Calculated properties

Compound, Case, Theory, Remark, SAM formation energy per molecule vs the unfunctionalized surface and gas-phase precursor (negative if exothermic) [eV]
hydroxylated α-Al₂O₃(0001) surface with 15.3 bridging OH groups per nm², "ordered monolayer of the aminosilane C15H33NSi (O-H* + R-SiMe2(NMe2) → O-SiMe2R* + HNMe2, R = undec-10-enyl), 3.41 molecules per square nanometre, with 2 in the computational cell", optB88-vdW on rev-vdW-DF2 geometries, not checked against measurements, -0.51